Relaxed structures from a DFT study of these cases:
- an N vacancy with added 2 H near the interface of pseudomorphic Al0.25Ga0.75N on GaN(0001)
- an N vacancy near the interface of pseudomorphic Al0.25Ga0.75N on GaN(0001)

They can include metastable forms and reference structures, such as a clean host or a free molecule. Learned potentials proposed many of the starting structures, and made any amorphous part.

A periodic cell (Al20Ga140H2N159, charge +3), relaxed in r2SCAN:
321
Lattice="12.7344 0 0 0 11.0283 0 0 0 25.7721" pbc="T T T"
N -0.001 1.84 0.714
N 3.184 1.838 0.669
N 6.367 1.84 0.713
N 9.551 1.838 0.671
N 1.59 4.594 0.714
N 4.777 4.594 0.713
N 7.958 4.594 0.714
N 11.144 4.594 0.714
N 0 7.352 0.67
N 3.183 7.354 0.712
N 6.368 7.352 0.668
N 9.551 7.354 0.714
N 1.593 10.108 0.712
N 4.774 10.108 0.712
N 7.96 10.108 0.715
N 11.14 10.108 0.715
Ga 1.599 0.922 1.335
Ga 4.773 0.921 1.334
Ga 7.967 0.922 1.336
Ga 11.14 0.922 1.337
Ga 0.002 3.676 1.348
Ga 3.186 3.67 1.334
Ga 6.371 3.676 1.346
Ga 9.553 3.67 1.337
Ga 1.589 6.436 1.335
Ga 4.784 6.437 1.333
Ga 7.956 6.436 1.335
Ga 11.15 6.436 1.336
Ga 0.002 9.185 1.335
Ga 3.186 9.191 1.345
Ga 6.369 9.184 1.335
Ga 9.553 9.19 1.348
N 1.595 0.922 3.291
N 4.777 0.922 3.29
N 7.964 0.922 3.293
N 11.143 0.923 3.295
N 0.003 3.678 3.301
N 3.187 3.676 3.292
N 6.372 3.678 3.297
N 9.554 3.676 3.294
N 1.592 6.438 3.292
N 4.781 6.438 3.288
N 7.961 6.436 3.292
N 11.146 6.436 3.292
N 0.001 9.192 3.292
N 3.186 9.195 3.296
N 6.37 9.191 3.292
N 9.554 9.193 3.301
Ga 0 1.84 3.932
Ga 3.184 1.839 3.93
Ga 6.367 1.84 3.93
Ga 9.551 1.841 3.937
Ga 1.593 4.599 3.929
Ga 4.777 4.6 3.925
Ga 7.961 4.599 3.932
Ga 11.142 4.599 3.932
Ga 3.186 7.357 3.925
Ga 6.369 7.356 3.933
Ga 9.55 7.354 3.932
Ga 12.732 7.357 3.931
Ga 1.59 10.113 3.93
Ga 4.777 10.113 3.93
Ga 7.958 10.113 3.932
Ga 11.143 10.114 3.934
N 0.008 1.842 5.887
N 3.192 1.837 5.88
N 6.377 1.841 5.883
N 9.559 1.842 5.89
N 1.604 4.601 5.884
N 4.791 4.601 5.875
N 7.972 4.599 5.885
N 11.152 4.599 5.887
N 0.004 7.36 5.881
N 3.197 7.361 5.876
N 6.379 7.356 5.884
N 9.56 7.356 5.886
N 1.598 10.114 5.884
N 4.785 10.114 5.882
N 7.968 10.113 5.885
N 11.15 10.115 5.888
Ga 1.602 0.922 6.525
Ga 4.788 0.922 6.523
Ga 7.969 0.921 6.527
Ga 11.153 0.923 6.529
Ga 0.012 3.68 6.52
Ga 3.205 3.676 6.505
Ga 6.382 3.679 6.522
Ga 9.563 3.68 6.527
Ga 1.605 6.448 6.506
Ga 4.788 6.438 6.518
Ga 7.971 6.437 6.526
Ga 11.153 6.437 6.525
Ga 0.01 9.196 6.526
Ga 3.195 9.198 6.523
Ga 6.378 9.194 6.525
Ga 9.561 9.193 6.528
N 1.598 0.927 8.48
N 4.786 0.925 8.474
N 7.969 0.922 8.478
N 11.154 0.926 8.485
N 0.021 3.687 8.482
N 3.217 3.674 8.45
N 6.386 3.679 8.473
N 9.567 3.68 8.482
N 4.788 6.441 8.468
N 7.972 6.438 8.477
N 11.154 6.436 8.48
N 1.607 6.463 8.451
N 0.009 9.198 8.479
N 3.193 9.206 8.475
N 6.377 9.196 8.475
N 9.561 9.193 8.482
Ga 1.639 4.624 9.044
Ga 0.009 1.843 9.111
Ga 3.194 1.843 9.11
Ga 6.375 1.841 9.117
Ga 9.555 1.841 9.12
Ga 4.795 4.604 9.105
Ga 7.972 4.602 9.117
Ga 11.152 4.602 9.109
Ga 0.009 7.36 9.111
Ga 3.2 7.368 9.106
Ga 6.378 7.359 9.114
Ga 9.56 7.354 9.122
Ga 1.597 10.118 9.121
Ga 4.787 10.119 9.117
Ga 7.965 10.113 9.12
Ga 11.15 10.113 9.121
N 1.684 4.649 10.974
N 3.185 1.845 11.064
N 6.373 1.838 11.069
N 9.554 1.837 11.072
N 0.005 1.867 11.097
N 4.805 4.609 11.056
N 7.983 4.598 11.068
N 11.174 4.587 11.094
N 9.57 7.341 11.078
N 0.009 7.354 11.066
N 3.208 7.376 11.058
N 6.383 7.357 11.063
N 1.589 10.127 11.079
N 4.788 10.122 11.068
N 7.966 10.108 11.072
N 11.152 10.116 11.073
Ga 0.103 3.736 11.535
Ga 1.595 0.935 11.72
Ga 4.779 0.926 11.713
Ga 7.959 0.915 11.716
Ga 11.137 0.921 11.717
Ga 3.224 3.685 11.681
Ga 6.386 3.678 11.695
Ga 9.558 3.667 11.715
Ga 4.793 6.445 11.704
Ga 7.967 6.434 11.714
Ga 11.16 6.428 11.72
Ga 1.622 6.465 11.682
Ga 0.004 9.192 11.716
Ga 3.194 9.211 11.697
Ga 6.373 9.192 11.713
Ga 9.556 9.186 11.701
H 0.602 4.047 13.137
N 3.222 3.641 13.645
N 6.354 3.664 13.639
N 1.588 6.498 13.646
N 3.175 9.221 13.643
N 9.536 9.151 13.646
N 4.72 0.941 13.669
N 7.964 0.918 13.672
N 11.054 0.874 13.672
N 1.564 0.982 13.685
N 9.482 3.615 13.67
N 7.921 6.439 13.672
N 11.191 6.378 13.686
N 4.807 6.458 13.663
N 12.722 9.138 13.674
N 6.355 9.152 13.67
H 12.036 3.264 14.185
Al 3.166 1.846 14.283
Ga 6.347 1.83 14.293
Al 9.511 1.811 14.29
Ga 4.797 4.605 14.29
Ga 7.912 4.59 14.3
Ga 1.734 4.684 14.25
Al 0.003 7.335 14.285
Ga 9.538 7.328 14.301
Ga 3.207 7.391 14.289
Al 6.364 7.355 14.279
Ga 1.576 10.105 14.297
Ga 4.772 10.119 14.295
Ga 7.947 10.092 14.295
Ga 11.113 10.055 14.302
Ga 12.635 1.685 14.395
Ga 10.97 4.583 14.394
N 3.164 1.83 16.17
N 9.534 1.828 16.18
N 6.35 1.867 16.245
N 1.519 4.556 16.172
N 4.785 4.573 16.241
N 6.356 7.345 16.17
N 12.719 7.342 16.172
N 3.171 7.38 16.24
N 9.538 7.375 16.249
N 1.61 10.083 16.245
N 4.732 10.086 16.246
N 7.977 10.081 16.247
N 12.714 1.833 16.303
N 7.905 4.568 16.252
N 11.13 4.579 16.301
N 11.095 10.073 16.253
Ga 3.165 3.657 16.843
Al 12.705 3.658 16.846
Ga 1.569 6.431 16.843
Ga 1.598 0.903 16.879
Ga 4.756 0.915 16.856
Ga 7.942 0.91 16.859
Ga 11.095 0.893 16.89
Ga 9.506 3.647 16.89
Al 6.344 3.667 16.855
Ga 4.771 6.432 16.854
Ga 7.936 6.428 16.861
Ga 11.133 6.446 16.88
Al 3.173 9.183 16.851
Ga 6.353 9.176 16.856
Al 9.531 9.177 16.857
Ga 12.722 9.175 16.86
N 6.349 3.67 18.743
N 12.723 3.67 18.733
N 3.17 9.183 18.739
N 9.536 9.181 18.746
N 1.614 0.929 18.823
N 4.727 0.933 18.809
N 7.975 0.93 18.812
N 11.09 0.927 18.831
N 3.162 3.635 18.794
N 9.53 3.628 18.83
N 1.546 6.439 18.794
N 4.795 6.446 18.806
N 7.912 6.445 18.813
N 11.162 6.449 18.824
N 6.353 9.146 18.81
N 12.723 9.145 18.812
Al 3.171 1.834 19.414
Ga 6.351 1.838 19.417
Al 9.53 1.828 19.429
Ga 12.721 1.838 19.417
Ga 1.571 4.585 19.416
Ga 4.763 4.587 19.411
Ga 7.932 4.588 19.424
Ga 11.134 4.585 19.418
Al 6.353 7.347 19.414
Al 12.725 7.345 19.416
Ga 3.171 7.351 19.41
Ga 9.534 7.353 19.424
Ga 1.586 10.096 19.422
Ga 4.756 10.1 19.414
Ga 7.949 10.099 19.418
Ga 11.123 10.092 19.425
N 3.175 1.837 21.303
N 9.539 1.832 21.314
N 6.357 7.348 21.304
N 12.728 7.347 21.304
N 6.357 1.871 21.374
N 12.724 1.872 21.373
N 1.549 4.572 21.371
N 4.796 4.572 21.369
N 7.915 4.573 21.378
N 11.166 4.571 21.374
N 3.173 7.385 21.368
N 9.541 7.385 21.379
N 1.615 10.086 21.377
N 4.733 10.086 21.372
N 7.982 10.086 21.375
N 11.101 10.083 21.38
Ga 1.589 0.919 21.972
Ga 4.759 0.919 21.972
Ga 7.953 0.917 21.977
Ga 11.128 0.917 21.976
Ga 3.174 3.666 21.974
Al 6.356 3.672 21.974
Ga 9.541 3.665 21.976
Al 12.725 3.672 21.976
Ga 1.578 6.432 21.974
Ga 4.771 6.432 21.97
Ga 7.942 6.433 21.976
Ga 11.141 6.432 21.973
Al 3.175 9.185 21.973
Ga 6.357 9.179 21.972
Al 9.541 9.186 21.978
Ga 12.727 9.177 21.976
N 1.619 0.938 23.932
N 4.733 0.937 23.932
N 7.985 0.937 23.936
N 11.101 0.937 23.935
N 3.176 3.635 23.933
N 9.543 3.635 23.935
N 6.359 3.674 23.87
N 12.727 3.675 23.871
N 1.55 6.451 23.933
N 4.802 6.451 23.93
N 7.917 6.451 23.935
N 11.17 6.451 23.933
N 6.36 9.149 23.932
N 12.727 9.148 23.935
N 3.177 9.188 23.869
N 9.543 9.189 23.873
Al 3.175 1.837 24.537
Ga 6.358 1.84 24.529
Al 9.543 1.837 24.539
Ga 12.726 1.84 24.529
Ga 1.58 4.592 24.529
Ga 4.77 4.592 24.528
Ga 7.947 4.592 24.529
Ga 11.138 4.592 24.529
Ga 3.176 7.354 24.528
Al 6.359 7.351 24.537
Ga 9.543 7.354 24.529
Al 12.727 7.351 24.539
Ga 1.588 10.106 24.527
Ga 4.764 10.106 24.527
Ga 7.954 10.106 24.53
Ga 11.131 10.106 24.53

A periodic cell (Al20Ga140H2N159, charge +3), relaxed in r2SCAN:
321
Lattice="12.7344 0 0 0 11.0283 0 0 0 25.7721" pbc="T T T"
N -0.001 1.842 0.722
N 3.183 1.84 0.676
N 6.367 1.842 0.719
N 9.55 1.84 0.675
N 1.589 4.596 0.723
N 4.776 4.596 0.72
N 7.957 4.596 0.719
N 11.144 4.596 0.722
N -0.001 7.353 0.676
N 3.183 7.355 0.72
N 6.367 7.354 0.673
N 9.55 7.356 0.719
N 1.593 10.111 0.721
N 4.774 10.11 0.718
N 7.96 10.11 0.718
N 11.14 10.111 0.72
Ga 1.596 0.924 1.341
Ga 4.77 0.924 1.338
Ga 7.963 0.923 1.337
Ga 11.137 0.924 1.34
Ga 3.183 3.672 1.341
Ga 6.367 3.678 1.349
Ga 9.55 3.672 1.34
Ga 1.586 6.438 1.34
Ga 4.781 6.438 1.338
Ga 7.953 6.438 1.337
Ga 11.146 6.438 1.339
Ga -0.001 9.187 1.338
Ga 3.184 9.193 1.349
Ga 6.367 9.186 1.337
Ga 9.549 9.192 1.349
Ga -0.001 3.678 1.354
N 1.593 0.923 3.301
N 4.774 0.923 3.297
N 7.961 0.922 3.296
N 11.141 0.923 3.3
N 0 3.679 3.312
N 3.183 3.677 3.302
N 6.367 3.679 3.304
N 9.551 3.677 3.3
N 1.59 6.436 3.301
N 4.779 6.437 3.297
N 7.957 6.437 3.296
N 11.143 6.436 3.3
N 0 9.191 3.296
N 3.184 9.194 3.303
N 6.368 9.191 3.296
N 9.55 9.193 3.303
Ga -0.001 1.839 3.923
Ga 3.186 1.84 3.923
Ga 6.368 1.84 3.919
Ga 9.549 1.84 3.923
Ga 1.593 4.598 3.924
Ga 4.777 4.6 3.92
Ga 7.959 4.6 3.919
Ga 11.141 4.599 3.923
Ga -0.001 7.357 3.921
Ga 3.186 7.355 3.917
Ga 6.368 7.356 3.924
Ga 9.549 7.355 3.919
Ga 1.592 10.11 3.918
Ga 4.778 10.112 3.919
Ga 7.958 10.113 3.921
Ga 11.142 10.111 3.919
N 0 1.841 5.897
N 3.187 1.84 5.889
N 6.37 1.841 5.884
N 9.55 1.84 5.887
N 1.593 4.599 5.9
N 4.779 4.6 5.887
N 7.959 4.601 5.884
N 11.143 4.599 5.896
N -0.001 7.359 5.884
N 3.188 7.357 5.882
N 6.37 7.357 5.887
N 9.549 7.357 5.884
N 1.593 10.11 5.884
N 4.778 10.112 5.884
N 7.959 10.113 5.885
N 11.142 10.111 5.885
Ga 1.597 0.916 6.493
Ga 4.782 0.919 6.5
Ga 7.958 0.92 6.504
Ga 11.136 0.917 6.497
Ga 3.193 3.677 6.493
Ga 6.372 3.677 6.499
Ga 9.544 3.677 6.495
Ga 12.732 3.679 6.5
Ga 1.594 6.449 6.489
Ga 4.779 6.44 6.499
Ga 7.959 6.437 6.504
Ga 11.14 6.446 6.494
Ga -0.001 9.197 6.501
Ga 3.188 9.195 6.501
Ga 6.369 9.194 6.504
Ga 9.548 9.194 6.503
N 1.599 0.913 8.468
N 4.782 0.92 8.469
N 7.96 0.923 8.472
N 11.136 0.916 8.472
N 3.197 3.677 8.475
N 6.374 3.676 8.473
N 9.542 3.675 8.469
N 12.732 3.679 8.514
N 4.779 6.442 8.471
N 7.96 6.436 8.473
N 11.14 6.45 8.467
N 1.595 6.456 8.462
N -0.001 9.197 8.472
N 3.189 9.196 8.473
N 6.37 9.196 8.472
N 9.549 9.196 8.475
Ga 0.001 1.803 9.041
Ga 1.619 4.627 9.019
Ga 11.106 4.622 9.039
Ga 3.193 1.827 9.069
Ga 6.371 1.837 9.09
Ga 9.545 1.838 9.088
Ga 4.796 4.608 9.066
Ga 7.958 4.603 9.09
Ga 3.193 7.363 9.085
Ga 6.373 7.362 9.088
Ga 9.543 7.362 9.091
Ga 12.732 7.364 9.083
Ga 1.595 10.1 9.085
Ga 4.783 10.113 9.091
Ga 7.957 10.115 9.093
Ga 11.139 10.106 9.091
N 3.186 1.836 11.047
N 1.608 4.622 11.039
N 0.007 1.825 11.073
N 6.369 1.838 11.063
N 9.554 1.842 11.059
N 4.796 4.613 11.056
N 7.969 4.601 11.065
N 11.124 4.615 11.058
N -0.001 7.358 11.055
N 3.186 7.352 11.061
N 6.373 7.36 11.057
N 9.551 7.354 11.062
N 1.591 10.105 11.06
N 4.779 10.116 11.062
N 7.958 10.117 11.061
N 11.146 10.116 11.063
Ga 12.731 3.688 11.278
Ga 3.221 3.689 11.548
Ga 1.61 0.897 11.666
Ga 4.784 0.918 11.689
Ga 7.959 0.919 11.693
Ga 11.126 0.914 11.68
Ga 6.382 3.672 11.661
Ga 9.543 3.668 11.681
Ga 7.959 6.441 11.688
Ga 1.589 6.464 11.675
Ga 4.786 6.453 11.671
Ga 11.142 6.46 11.685
Ga 3.193 9.194 11.673
Ga 6.372 9.197 11.688
Ga 9.545 9.196 11.674
Ga 12.73 9.195 11.687
H 2.067 3 13.194
N 2.885 3.509 13.568
N 6.37 3.663 13.624
N 4.799 6.459 13.65
N 3.19 9.19 13.631
N 9.541 9.191 13.63
N 1.619 0.918 13.657
N 4.748 0.934 13.661
N 7.995 0.945 13.66
N 11.106 0.94 13.654
N 9.578 3.637 13.654
N 7.925 6.446 13.659
N 1.547 6.478 13.651
N 11.176 6.454 13.655
N 6.37 9.162 13.655
N 12.724 9.157 13.657
H 12.719 3.876 13.827
Al 3.206 1.737 14.336
Ga 6.373 1.82 14.296
Al 9.543 1.836 14.285
Ga 7.975 4.602 14.287
Ga 11.03 4.68 14.342
Ga 3.193 7.378 14.297
Al 6.385 7.38 14.27
Ga 9.529 7.368 14.289
Al 12.717 7.375 14.282
Ga 1.596 10.052 14.293
Ga 4.788 10.1 14.29
Ga 7.956 10.117 14.287
Ga 11.118 10.073 14.292
Ga 12.724 1.559 14.39
Ga 1.616 4.749 14.391
Ga 4.985 4.714 14.352
N 3.186 1.829 16.186
N 9.55 1.838 16.165
N 0.001 1.872 16.245
N 6.365 1.87 16.238
N 4.792 4.57 16.227
N 7.924 4.572 16.23
N 11.174 4.576 16.238
N 6.36 7.345 16.156
N 3.176 7.386 16.238
N 9.548 7.385 16.234
N 12.73 7.355 16.164
N 1.619 10.091 16.237
N 4.742 10.088 16.237
N 7.987 10.089 16.235
N 11.108 10.094 16.236
N 1.548 4.584 16.261
Ga 1.614 0.904 16.896
Ga 4.786 0.908 16.88
Ga 7.962 0.914 16.865
Ga 11.104 0.911 16.888
Ga 3.182 3.651 16.877
Al 6.376 3.659 16.866
Ga 9.535 3.657 16.876
Al 12.72 3.675 16.872
Ga 7.948 6.437 16.862
Ga 1.575 6.471 16.896
Ga 4.777 6.457 16.877
Ga 11.145 6.456 16.877
Al 3.186 9.193 16.862
Ga 6.368 9.181 16.862
Al 9.542 9.188 16.857
Ga 12.727 9.187 16.871
N 6.362 3.676 18.735
N 12.73 3.673 18.737
N 3.18 9.189 18.738
N 9.549 9.189 18.735
N 1.621 0.937 18.817
N 4.742 0.936 18.812
N 7.99 0.938 18.805
N 11.107 0.938 18.813
N 3.18 3.638 18.803
N 9.548 3.638 18.807
N 4.804 6.45 18.806
N 1.555 6.453 18.818
N 7.923 6.45 18.801
N 11.173 6.451 18.808
N 6.364 9.15 18.802
N 12.731 9.152 18.808
Al 3.185 1.836 19.433
Ga 6.367 1.843 19.434
Al 9.545 1.838 19.432
Ga 12.73 1.844 19.442
Ga 1.581 4.591 19.437
Ga 4.781 4.592 19.436
Ga 7.948 4.594 19.432
Ga 11.144 4.592 19.436
Ga 3.183 7.363 19.439
Al 6.367 7.353 19.425
Ga 9.545 7.36 19.431
Al 12.728 7.355 19.435
Ga 1.596 10.099 19.439
Ga 4.769 10.101 19.433
Ga 7.963 10.104 19.429
Ga 11.131 10.101 19.436
N 3.182 1.84 21.306
N 9.549 1.839 21.305
N 6.365 7.351 21.301
N 12.732 7.353 21.308
N 6.366 1.877 21.374
N 12.732 1.877 21.377
N 1.556 4.575 21.374
N 4.805 4.576 21.373
N 7.924 4.576 21.372
N 11.174 4.576 21.374
N 3.182 7.39 21.377
N 9.548 7.39 21.372
N 1.623 10.09 21.377
N 4.74 10.09 21.374
N 7.99 10.09 21.371
N 11.108 10.091 21.375
Ga 1.598 0.923 21.994
Ga 4.768 0.923 21.991
Ga 7.964 0.922 21.991
Ga 11.132 0.923 21.993
Ga 3.182 3.668 21.994
Al 6.365 3.676 21.99
Ga 9.548 3.668 21.992
Al 12.732 3.677 21.993
Ga 1.582 6.438 21.993
Ga 4.782 6.438 21.992
Ga 7.949 6.438 21.99
Ga 11.146 6.438 21.992
Al 3.183 9.191 21.992
Ga 6.366 9.182 21.989
Al 9.547 9.19 21.989
Ga 12.731 9.183 21.995
N 1.625 0.941 23.938
N 4.739 0.94 23.936
N 7.992 0.94 23.936
N 11.107 0.94 23.938
N 3.182 3.638 23.938
N 9.549 3.637 23.937
N 6.365 3.678 23.873
N 12.733 3.677 23.876
N 1.556 6.454 23.938
N 4.809 6.454 23.937
N 7.923 6.454 23.935
N 11.176 6.454 23.938
N 3.182 9.191 23.875
N 6.366 9.151 23.935
N 9.549 9.191 23.873
N 12.733 9.151 23.939
Ga 6.366 1.844 24.542
Ga 12.733 1.844 24.545
Ga 1.586 4.594 24.546
Ga 4.778 4.594 24.544
Ga 7.954 4.594 24.543
Ga 11.145 4.594 24.545
Ga 3.183 7.358 24.544
Ga 9.549 7.358 24.543
Ga 1.595 10.108 24.544
Ga 4.771 10.108 24.542
Ga 7.962 10.108 24.542
Ga 11.136 10.108 24.544
Al 3.183 1.839 24.553
Al 9.549 1.839 24.552
Al 6.366 7.354 24.55
Al 12.733 7.353 24.553

A periodic cell (Al20Ga140H2N159, charge +2, net moment 1 μB), relaxed in r2SCAN:
321
Lattice="12.7344 0 0 0 11.0283 0 0 0 25.7721" pbc="T T T"
N 0.001 1.837 0.711
N 3.185 1.835 0.665
N 6.368 1.837 0.709
N 9.552 1.835 0.665
N 1.591 4.591 0.71
N 4.778 4.591 0.71
N 7.958 4.591 0.71
N 11.146 4.591 0.71
N 0.001 7.348 0.665
N 6.369 7.349 0.667
N 3.185 7.35 0.71
N 9.552 7.35 0.71
N 1.595 10.105 0.71
N 4.775 10.105 0.709
N 7.962 10.105 0.709
N 11.142 10.105 0.71
Ga 1.6 0.918 1.332
Ga 4.774 0.918 1.331
Ga 7.966 0.918 1.331
Ga 11.14 0.918 1.332
Ga 0.003 3.673 1.344
Ga 3.187 3.667 1.332
Ga 6.37 3.672 1.344
Ga 9.553 3.667 1.332
Ga 1.589 6.432 1.332
Ga 4.784 6.432 1.333
Ga 7.956 6.432 1.333
Ga 11.15 6.432 1.332
Ga 0.003 9.18 1.33
Ga 3.188 9.186 1.343
Ga 6.37 9.181 1.332
Ga 9.553 9.186 1.343
N 1.595 0.912 3.289
N 4.775 0.912 3.288
N 7.96 0.912 3.287
N 11.14 0.912 3.289
N 0 3.668 3.297
N 3.184 3.667 3.289
N 6.367 3.668 3.297
N 9.55 3.667 3.289
N 1.59 6.426 3.29
N 4.778 6.426 3.29
N 7.956 6.426 3.29
N 11.144 6.426 3.289
N 0 9.178 3.286
N 3.185 9.181 3.295
N 6.367 9.18 3.289
N 9.549 9.181 3.294
Ga 3.184 1.831 3.926
Ga 6.365 1.83 3.927
Ga 9.546 1.831 3.926
Ga 12.732 1.828 3.924
Ga 1.591 4.587 3.927
Ga 4.773 4.588 3.928
Ga 7.957 4.588 3.928
Ga 11.139 4.587 3.927
Ga 3.182 7.342 3.927
Ga 6.365 7.344 3.931
Ga 9.548 7.342 3.927
Ga 12.732 7.342 3.93
Ga 1.589 10.098 3.921
Ga 4.775 10.102 3.926
Ga 7.955 10.102 3.926
Ga 11.14 10.098 3.921
N 0.001 1.821 5.88
N 3.189 1.828 5.878
N 6.368 1.827 5.881
N 9.547 1.828 5.877
N 1.593 4.581 5.883
N 4.777 4.583 5.883
N 7.96 4.583 5.883
N 11.143 4.581 5.883
N 0.001 7.336 5.884
N 3.185 7.336 5.882
N 6.368 7.34 5.884
N 9.551 7.336 5.882
N 1.594 10.089 5.873
N 4.777 10.098 5.88
N 7.959 10.098 5.879
N 11.142 10.089 5.873
Ga 1.603 0.898 6.5
Ga 4.78 0.906 6.519
Ga 7.959 0.906 6.519
Ga 11.136 0.898 6.5
Ga 0.002 3.662 6.514
Ga 3.187 3.663 6.519
Ga 6.37 3.664 6.523
Ga 9.551 3.663 6.519
Ga 1.595 6.419 6.52
Ga 4.779 6.419 6.522
Ga 7.96 6.419 6.522
Ga 11.144 6.419 6.52
Ga 0.002 9.175 6.513
Ga 3.189 9.175 6.516
Ga 6.37 9.178 6.52
Ga 9.55 9.175 6.516
N 1.611 0.888 8.447
N 11.125 0.888 8.447
N 4.778 0.905 8.472
N 7.958 0.906 8.471
N 0.001 3.65 8.479
N 3.183 3.662 8.477
N 6.368 3.663 8.48
N 9.552 3.662 8.477
N 1.592 6.413 8.478
N 4.778 6.416 8.475
N 7.957 6.416 8.475
N 11.143 6.413 8.478
N 0.001 9.17 8.466
N 3.19 9.169 8.47
N 6.368 9.176 8.472
N 9.546 9.169 8.47
Ga 0 1.778 9.038
Ga 3.186 1.821 9.104
Ga 6.367 1.823 9.112
Ga 9.549 1.822 9.103
Ga 1.594 4.578 9.103
Ga 4.775 4.581 9.117
Ga 7.959 4.582 9.117
Ga 11.14 4.579 9.102
Ga 0 7.336 9.109
Ga 3.188 7.334 9.111
Ga 6.367 7.34 9.111
Ga 9.546 7.334 9.11
Ga 1.595 10.083 9.099
Ga 4.778 10.096 9.109
Ga 7.956 10.097 9.109
Ga 11.139 10.083 9.098
N 0.001 1.728 10.97
N 3.182 1.829 11.06
N 6.368 1.827 11.066
N 9.554 1.829 11.06
N 1.573 4.568 11.092
N 4.766 4.582 11.077
N 7.97 4.582 11.077
N 11.163 4.568 11.091
N 0.001 7.335 11.063
N 3.184 7.327 11.065
N 6.368 7.342 11.064
N 9.552 7.327 11.065
N 1.597 10.075 11.053
N 4.779 10.102 11.064
N 7.957 10.102 11.064
N 11.139 10.075 11.053
Ga 0 3.554 11.526
Ga 1.607 0.878 11.675
Ga 4.777 0.912 11.706
Ga 7.96 0.912 11.706
Ga 11.13 0.878 11.675
Ga 3.177 3.661 11.713
Ga 6.368 3.665 11.696
Ga 9.559 3.66 11.713
Ga 1.588 6.428 11.708
Ga 4.78 6.423 11.71
Ga 7.956 6.423 11.709
Ga 11.148 6.428 11.708
Ga 0.001 9.174 11.699
Ga 3.193 9.172 11.689
Ga 6.368 9.182 11.707
Ga 9.543 9.171 11.688
H 12.731 2.965 13.133
N 1.649 0.898 13.641
N 11.086 0.897 13.641
N 6.368 3.682 13.643
N 3.204 9.203 13.634
N 9.531 9.202 13.634
N 4.742 0.959 13.665
N 7.994 0.959 13.665
N 3.124 3.661 13.681
N 9.612 3.661 13.681
N 1.585 6.52 13.665
N 4.81 6.452 13.669
N 7.925 6.452 13.669
N 11.151 6.52 13.664
N 0 9.166 13.66
N 6.368 9.164 13.666
Ga 0 1.671 14.243
H 0.001 4.486 14.183
Al 3.175 1.844 14.277
Ga 6.368 1.846 14.291
Al 9.56 1.844 14.277
Ga 4.779 4.604 14.294
Ga 7.956 4.604 14.294
Al 0.001 7.382 14.282
Ga 3.218 7.39 14.294
Al 6.368 7.361 14.276
Ga 9.518 7.389 14.294
Ga 1.609 10.082 14.285
Ga 4.784 10.129 14.286
Ga 7.952 10.129 14.286
Ga 11.125 10.081 14.285
Ga 1.677 4.747 14.388
Ga 11.06 4.747 14.387
N 0.001 1.917 16.166
N 3.185 1.854 16.165
N 6.368 1.886 16.242
N 9.551 1.854 16.165
N 4.808 4.588 16.242
N 7.928 4.588 16.242
N 0.001 7.366 16.172
N 3.189 7.408 16.246
N 6.368 7.363 16.167
N 9.547 7.407 16.246
N 1.623 10.107 16.237
N 4.747 10.106 16.239
N 7.989 10.107 16.239
N 11.112 10.107 16.237
N 1.587 4.609 16.296
N 11.149 4.609 16.295
Ga 1.603 0.941 16.838
Ga 11.132 0.941 16.838
Al 0 3.706 16.84
Al 6.367 3.686 16.849
Ga 4.772 0.933 16.851
Ga 7.963 0.933 16.851
Ga 3.203 3.674 16.875
Ga 9.533 3.674 16.874
Ga 7.95 6.45 16.857
Ga 1.591 6.48 16.885
Ga 4.785 6.45 16.857
Ga 11.144 6.48 16.884
Ga 0 9.202 16.855
Al 3.189 9.21 16.851
Ga 6.367 9.195 16.85
Al 9.546 9.21 16.851
N 0 3.685 18.726
N 6.367 3.687 18.737
N 3.184 9.204 18.737
N 9.551 9.204 18.737
N 4.742 0.949 18.804
N 7.993 0.949 18.804
N 1.619 0.954 18.789
N 11.115 0.954 18.789
N 3.188 3.647 18.817
N 9.547 3.647 18.817
N 1.559 6.47 18.824
N 4.808 6.462 18.808
N 7.927 6.462 18.808
N 11.176 6.47 18.824
N 0 9.165 18.805
N 6.367 9.162 18.804
Al 3.184 1.846 19.412
Al 9.551 1.846 19.411
Ga 0 1.858 19.413
Ga 6.367 1.855 19.412
Ga 1.587 4.602 19.413
Ga 4.785 4.603 19.42
Ga 7.95 4.603 19.419
Ga 11.148 4.602 19.413
Al 0 7.37 19.425
Ga 3.189 7.374 19.421
Al 6.367 7.363 19.412
Ga 9.546 7.374 19.421
Ga 1.597 10.12 19.41
Ga 4.772 10.117 19.413
Ga 7.963 10.117 19.413
Ga 11.137 10.12 19.41
N 3.182 1.842 21.298
N 9.553 1.842 21.298
N 0 7.362 21.308
N 6.368 7.359 21.299
N 0 1.883 21.366
N 6.368 1.883 21.368
N 1.558 4.583 21.368
N 4.809 4.583 21.373
N 7.926 4.583 21.373
N 11.177 4.583 21.368
N 3.185 7.398 21.373
N 9.55 7.398 21.373
N 1.625 10.1 21.365
N 4.743 10.097 21.368
N 7.992 10.097 21.368
N 11.11 10.099 21.365
Ga 1.598 0.929 21.972
Ga 4.769 0.928 21.97
Ga 7.966 0.928 21.97
Ga 11.137 0.929 21.972
Al 0 3.683 21.973
Ga 3.184 3.674 21.97
Al 6.368 3.681 21.974
Ga 9.552 3.674 21.97
Ga 1.587 6.443 21.973
Ga 4.783 6.444 21.974
Ga 7.952 6.444 21.974
Ga 11.148 6.443 21.973
Ga 0 9.193 21.973
Al 3.184 9.198 21.972
Ga 6.367 9.189 21.971
Al 9.551 9.198 21.972
N 1.625 0.942 23.929
N 4.74 0.941 23.928
N 7.993 0.941 23.928
N 11.108 0.942 23.929
N 3.183 3.638 23.928
N 9.55 3.638 23.928
N -0.001 3.678 23.866
N 6.367 3.678 23.867
N 1.557 6.455 23.93
N 4.81 6.455 23.931
N 7.924 6.455 23.931
N 11.176 6.455 23.93
N -0.001 9.154 23.93
N 3.183 9.193 23.866
N 6.367 9.152 23.929
N 9.551 9.193 23.866
Ga -0.001 1.844 24.527
Al 3.183 1.84 24.535
Ga 6.366 1.844 24.526
Al 9.55 1.84 24.535
Ga 1.588 4.595 24.527
Ga 4.778 4.595 24.526
Ga 7.955 4.595 24.526
Ga 11.145 4.595 24.526
Al -0.001 7.354 24.535
Ga 3.183 7.358 24.526
Al 6.366 7.354 24.537
Ga 9.55 7.358 24.526
Ga 1.595 10.109 24.527
Ga 4.771 10.109 24.526
Ga 7.961 10.109 24.526
Ga 11.138 10.11 24.527
